First-principles data

With HSE06 ΔSCF on r²SCAN geometries, we obtain for an O atom (neighbours Zn at 1.91 Å (which has 4 O), Zn at 1.92 Å (4 O), Zn at 1.92 Å (4 O), Zn at 2.41 Å (4 O); 2.79 Å from the defect) at interstitial H (charge -1; as H on metal; nearest metals Zn at 1.6 Å, Zn at 1.6 Å, Zn at 2.8 Å, Zn at 2.9 Å and Zn at 3.2 Å) in non-crystalline Ga-Zn oxide of metal composition Ga:Zn = 1:5 (remark: not checked against measurements; a learned potential made the glass; usually not the lowest form at this charge; includes a lasting rearrangement of the glass; without the cell's charged background, about 0.2 eV higher per unit of positive charge) an EB(O 1s) − ⟨EB(O 1s, defect-free film)⟩ of -0.61 eV.
Calculations on an O atom (bonded to 2 Si at 1.60 to 1.64 Å with an angle of 123°; 3.5 Å from the defect's centre; 5.9 Å into the amorphous SiO2 from the other interface) at an O vacancy (charge 0; 5.7 Å into the amorphous SiO2 from the interface) in a stack of amorphous InGaZnO4 capped with amorphous SiO2 (model no. 2) with r²SCAN ΔSCF on HSE06 geometries (remark: atoms' shifts narrowly missed their lab check; one small model of the interface; includes this model's interface dipole) yield an O 1s binding energy shift relative to the average inside the defect-free amorphous InGaZnO4 of 1.37 eV.